compound; space group; theory; volume [Å³ per atom]
Co5Ni2; No. 12; r²SCAN; 10.7
CuAlSeS; Cc; PET-OMat-S (machine-learned potential); 20.3
Ba3SrHf2Se8; No. 6; r²SCAN; 33.2
TiTa2Mo6; No. 162; EAM (force field); 16.3